DFT results

4H-SiC, F-P pair (F_i–P_Si), in its lowest form at each charge / r²SCAN (remark: not checked against measurements) / lowest principal value of the elastic dipole (positive if it expands the crystal) (charge 0) 7.6 eV / middle principal value of the elastic dipole (positive if it expands the crystal) (charge 0) 9.3 eV / highest principal value of the elastic dipole (positive if it expands the crystal) (charge 0) 10.2 eV
Ta(NH3)I4 adsorbed on N-terminated ε-TaN(10-11) / r2SCAN+rVV10//rev-vdW-DF2 (remark: the same calculation in rev-vdW-DF2 missed its lab check; some starts fell apart, so it may be short-lived) / formation energy (against Ta(s), HI(g), NH3(g) and H2(g)) -9.39 eV
β-phase Si3N4 (10-10) surface functionalized with NH2 at 4.5 groups/nm² and NH at 4.5 groups/nm², etch step (*N)3Si(NH2) + HF(g) + NH3(g) → (*N)3SiF + NH3(g) + NH3(g) (HF replacing NH2, with NH3 as the proton's relay), 1.32 nm² cell / rev-vdW-DF2//r2SCAN+rVV10 (remark: not checked against measurements) / co-adsorption energy of both molecules before reaction (negative if bound) -1.40 eV / reaction energy (from the separated reactants to the separated products) -0.89 eV / reaction energy (from the separated reactants to the separated products, at the best site found) -1.04 eV / reaction energy (from the separated reactants to the adsorbed products, before desorption) -1.61 eV / desorption energy of both gaseous products 0.72 eV
hexagonal La2O3 (P-3m1), Sb at the La position (Sb_La), charge -2, on the O site with 4 La at 2.37 to 2.45 Å / r²SCAN (remark: such values missed their lab check) / initial-state O 1s binding-energy shift from the perfect crystal (one atom 0.9 Å from the defect's centre) 0.02 eV / initial-state O 1s binding-energy shift from the perfect crystal (one atom 2.6 Å from the defect's centre) 0.70 eV / initial-state O 1s binding-energy shift from the perfect crystal (one atom 3.2 Å from the defect's centre) -0.49 eV / initial-state O 1s binding-energy shift from the perfect crystal (one atom 3.3 Å from the defect's centre) -0.05 eV / initial-state O 1s binding-energy shift from the perfect crystal (one atom 3.4 Å from the defect's centre) -0.04 eV / initial-state O 1s binding-energy shift from the perfect crystal (one atom 3.5 Å from the defect's centre) -0.03 eV
the reaction Al(N(CH3)2)2(Cp)* → Al(N(CH3)2)2* + (Cp)* on Al-terminated RuAl(100) / rev-vdW-DF2 / Al-C distance in the transition state (breaking bond) 3.16 Å / magnitude of the transition state's imaginary frequency (rigid slab) 215 cm-1 / net Bader charge on the adsorbate in the transition state -1.12 e / zero-point correction to the forward barrier -0.02 eV
clean (110) surface of molybdenum, C atom (bonded to 3 H and C) of intact adsorbed acetic acid, coverage 0.89 per nm² / r2SCAN ΔSCF on r2SCAN+rVV10 geometries / core-level C 1s binding energy (from the Fermi level, calibrated to one measured line) 285.10 eV
amorphous GaZnO_x (Ga/Zn = 2/1), O atom (bonded to 2 Ga and 1 Zn at 1.82 to 2.00 Å), defect-free, quenched sample 1 / r2SCAN with semicore states (remark: such values missed their lab check; a learned potential made the glass) / quadrupole coupling C_Q of ¹⁷O 4.92 MHz
3-atom Ru cluster on the bare m-HfO2(-111) surface, unreacted with the surface / PBEsol (remark: the same calculation in r2SCAN+rVV10 missed its lab check; the flat form isn't level) / energy of the heaped or upright form less the flat-lying form 0.48 eV
polar orthorhombic (Pca21) ZrO2 with K on 6.25% of the cation sites and compensating vacancies on 4.69% of the O sites, stress-free, one quasi-random Zr30K2O61 cell / r²SCAN (remark: not checked against measurements; a more distorted form of the stress-free polar phase is lower) / Hill bulk modulus 179 GPa / Hill shear modulus 88 GPa
α-cristobalite SiO2(101) with 4.9 OCH3 per nm², reaction OMe* + SiMe3(NMe2) → NMe2* + SiMe3(OMe) (SiMe3(NMe2) = (dimethylamino)trimethylsilane), 1.63 nm² cell, gas at 10 Pa / transition-state theory on rev-vdW-DF2//r2SCAN+rVV10 (remark: this method missed its lab check on sticking probabilities; a lower, reacted state exists) / log10 of the net rate per site in s⁻¹, ignoring competing reactions (150 °C) -23.7 / log10 of the net rate per site in s⁻¹, ignoring competing reactions (250 °C) -20.1 / log10 of the net rate per site in s⁻¹, ignoring competing reactions (350 °C) -17.6 / log10 of the net rate per site in s⁻¹, ignoring competing reactions (450 °C) -15.8
Si(110) (rest of the surface covered with H), reaction SiH2CH3* + H* → SiH2* + CH4(g) (elimination from an adsorbed fragment; the group's CH3 leaves with the other site's H) at two bonded surface atoms (Si-SiH2CH3 and Si-H), 1.25 nm² cell / HSE06-D3(BJ)//r2SCAN+rVV10 (remark: not checked against measurements) / activation barrier 2.81 eV
a free-standing (101) film of 2 cation layers cut from tetragonal (P42/nmc) ZrO2, indexed on a 3.6 × 3.6 × 5.2 Å cell, in-plane lattice relaxed, with areas as cut, bare / r2SCAN+rVV10 (remark: not checked against measurements; the film left that phase as it relaxed, and what it became depends on the search) / spacing between cation layers 1 and 2 (counted from the surface, mean of both faces) 3.064 Å
the gas-phase dissociation BFI⁻ → BI + F⁻ / ωB97M-V//ωB97X-D3(BJ) (remark: not checked against measurements) / dissociation energy at 0 K 4.39 eV
O vacancy near the nitrided SiO2/4H-SiC interface (polar faces), 4.3 Å into the amorphous SiO2 from interface 2, the C face, (000-1), of 4H-SiC against nitrided SiO2, at a site bonded to 2 Si / HSE06 (remark: one site in one model; shallow levels aren't counted) / stable charge with the Fermi level at the VBM of 4H-SiC 2 e / stable charge with the Fermi level at the CBM of 4H-SiC 0.00 e
bare tungsten(110), tetrakis(ethylmethylamido)hafnium adsorbed on a full inhibitor layer of trimethoxy(propyl)silane (bound by Si(nPr)(OMe)3 → SiC5H13O2* + CH2O* + ½ H2; 2.0 per nm²), less one molecule per cell,, 1.48 nm² cell, gas at 10 Pa / transition-state theory on r2SCAN+rVV10 (remark: not checked against measurements; the reference layer relaxed to a lower form; with estimated vibrations) / log10 of the equilibrium fractional coverage by the intact molecule, ignoring reactions (250 °C) -4.3
ZrO2:(Gd,F) in the polar Pca2₁ phase, 3.12% cation-site Gd and 1.56% anion-site F, stress-free, one quasi-random Zr31GdO63F cell, uniform polarization reversal through the tetragonal structure / r2SCAN+rVV10 / mean travel of the anions relative to the cations 0.570 Å / effective charge of an anion over its travel -1.93 e
Ba2Pd5Ge4 (Cmce), r2SCAN structure, axes c < a < b / r2SCAN + SOC + Boltzmann transport with a constant mean free path (remark: the same calculation in r2SCAN missed its lab check; so anisotropic that a polycrystal's value can lie far from the mean) / ordinary weak-field Hall coefficient at 295 K (negative if electron-like) (field along a) -1.47 ×10⁻¹⁰ m³/C / ordinary weak-field Hall coefficient at 295 K (negative if electron-like) (field along b) 5.01 ×10⁻¹⁰ m³/C / ordinary weak-field Hall coefficient at 295 K (negative if electron-like) (field along c) 2.28 ×10⁻¹⁰ m³/C / ordinary weak-field Hall coefficient at 295 K (negative if electron-like) (averaged over directions) 1.94 ×10⁻¹⁰ m³/C
wet-etch step in which aqueous H2F3⁻ breaks the Si-O bond of the SiO2 cluster model Si(OH)3-OSiH3, 3 further explicit waters, etchant at 1 mol/L, associative path / ωB97M-V/SMD//B3LYP-D4 (remark: this method missed its lab check; the change with temperature is unreliable) / Gibbs energy barrier at 80 °C (largest rise from the reactants or any minimum reached first) 56.6 kJ/mol / log10 of the Eyring rate per bond in s⁻¹ (80 °C, 1 mol/L of etchant) 4.5
the gas-phase reaction Al(acac)3 → Al(acac)2 + acac, acac: acetylacetonato / PBE0-D3(BJ) / Al-O distance to the leaving ligand in the reactant 1.886 Å / total Wiberg-Mayer bond order to the leaving ligand 0.84 / Bader charge on the leaving ligand in the reactant -0.86 e / electronic dissociation energy to unrelaxed fragments 617 kJ/mol
isolated system of one neutral sodium atom and one neutral krypton atom, lowest electronic state found, classical scattering by the repulsive part of the potential, Kr striking Na at rest, by laboratory energy / scalar-relativistic r2SCAN (remark: not checked against measurements) / nuclear stopping cross section (at 465 eV) 525 eV Å² / nuclear stopping cross section (at 1394 eV) 869 eV Å² / nuclear stopping cross section (at 4645 eV) 1420 eV Å² / nuclear stopping cross section (at 13935 eV) 1920 eV Å²
an isolated pair of neutral Li and Ne atoms, lowest electronic state found, positive if the Ne end is positive / scalar-relativistic r2SCAN / dipole moment (1.2 Å apart) 2.67 D / dipole moment (1.3 Å apart) 2.70 D / dipole moment (1.4 Å apart) 2.71 D / dipole moment (1.5 Å apart) 2.69 D / dipole moment (1.6 Å apart) 2.65 D / dipole moment (1.8 Å apart) 2.48 D
gaseous butanal, O atom (bonded to C), isolated molecule / PBEsol ΔSCF on r2SCAN+rVV10 geometries / core-level O 1s binding energy (from the vacuum level, calibrated to one measured line) 538.29 eV / core-level O 1s binding-energy shift (relative to O bonded to 2 H in gaseous H2O) -1.61 eV
MgO (Fm-3m), interstitial Li, charge +1 / HSE06 / distance from Li to O (the 4 nearest O) 1.78 Å / stretching force constant between Li and O (the 4 nearest O) 5.6 eV/Å² / distance from Li to Mg (the 4 nearest Mg) 2.06 Å / stretching force constant between Li and Mg (the 4 nearest Mg) 5.8 eV/Å²
bare C54-TiSi2(001), surface Si atom (bonded to 3 Si and 4 Ti, and to C of the adsorbate; 0.1 Å above the adsorbate-free surface's top heavy atom; one of 2 alike) beside intact adsorbed thiophene, coverage 0.64 per nm² / r2SCAN+rVV10 (remark: the thin slab distorts; the surface is metastable, as it has a lower form) / shortest bond length Si-Si 2.53 Å / longest bond length Si-Si 2.57 Å / shortest bond length Si-Ti 2.59 Å / longest bond length Si-Ti 3.00 Å / bond length Si-C (to the adsorbate) 1.95 Å
Cu2O(100) with a bridging OH density of 5.6 nm⁻², as a model of the native oxide on Cu, reaction [C4H9O3P]H* + Ru(EtCp)2 → [C4H9O3P]Ru(EtCp)* + EtCpH (Ru(EtCp)2 = bis(ethylcyclopentadienyl)ruthenium) at a full inhibitor layer of butylphosphonic acid (bound by BuPO3H2 + OH* → PC4H10O3* + H2O; 5.6 per nm²), 1.43 nm² cell, gas at 10 Pa / transition-state theory on optB88-vdW//r2SCAN+rVV10 (remark: not checked against measurements; a surface atom is drawn up, over an unknown barrier; crowded by its periodic images; from a constrained structure, not a true saddle; the final products' energy is unknown; with estimated vibrations) / log10 of the net rate per site in s⁻¹, ignoring competing reactions (150 °C) -91.3 / log10 of the net rate per site in s⁻¹, ignoring competing reactions (250 °C) -73.9 / log10 of the net rate per site in s⁻¹, ignoring competing reactions (350 °C) -62.1
zinc blende SiGe (F-43m), Nb at the Si position (Nb_Si), an ordered alloy, net spin 0 μB at charge +1 and 1 μB at charge 0 / HSE06 (remark: other motions may carry the capture; one vibration describes it poorly; such barriers missed their lab check, and real ones can be far lower) / Marcus capture barrier (electron capture at charge +1) 0.33 eV
orthorhombic ZrSi2 (Cmcm), (021) face, outer planes as cut: Si/Zr/Zr/Si at depths of 0.0/0.7/0.9/1.6 Å, axes: 3.7 × 14.8 × 3.7 Å / rev-vdW-DF2 (remark: not checked against measurements) / work function 4.11 eV; vs measured: ZrSi2 (Cmcm): work function 3.95 eV
homogeneous gas-phase protolytic reaction between ScBr3 and HCOOH producing Sc(HCOO)Br2 and HBr / PW6B95-D3(BJ)//ωB97X-D3(BJ) (remark: the same calculation in ωB97M-V missed its lab check on transition metals' reaction enthalpies) / reaction enthalpy at 298 K -52.9 kJ/mol
bare zinc-blende ZnS(110), recoil ejection of S from the surface, kick along the outward normal to the S atom, which has 3 S-Zn bonds to the surface and lies 0.01 Å below the highest atom, 1.22 nm² cell at 0 K / HSE06 on r2SCAN geometries (remark: not checked against measurements) / frozen-atom removal energy (to take neutral S far away with every atom frozen) 6.51 eV
TiN(100) (clean surface), S atom (in F2S, which has no bond to the surface; bonded to 2 F) of reacted SF6 (split into F2S (with no bond to the surface) and 4 × F (on Ti)), coverage 0.86 per nm² / PBEsol ΔSCF on r2SCAN+rVV10 geometries (remark: its lab check passed, but had no case like this; other products may be lower; a charge-transfer final state, so the main line may lie higher) / core-level S 2p3/2 binding energy (from the Fermi level, calibrated to one measured line) 164.69 eV
wurtzite CoO(0001) with 5.7 bridging OH per nm² (a model of cobalt's native oxide), reaction HfCl4 → HfCl3* + Cl* at a full inhibitor layer of aniline (bound by aniline + OH* → C6H6N* + H2O; 3.6 per nm²), 1.40 nm² cell, gas at 10 Pa / transition-state theory on optB88-vdW//r2SCAN+rVV10 (remark: not checked against measurements; from a constrained structure, not a true saddle; the constraint may raise the top; this method nearly closes the oxide's gap; with estimated vibrations) / Arrhenius activation energy of the reaction from the adsorbed state (250 °C) 0.55 eV / log10 of the rate constant of the reaction from the adsorbed state in s⁻¹ (250 °C) 7.8 / log10 of the reaction probability per collision (250 °C) 0.0
non-crystalline InGaZnO4 formed by cooling at 3 kelvin per picosecond, Ga atom (bonded to 5 O at 1.92 to 2.01 Å), defect-free, quenched sample 2 / HSE06 on r2SCAN geometries (remark: such values missed their lab check; a learned potential made the glass) / quadrupole coupling C_Q of ⁷¹Ga 30.3 MHz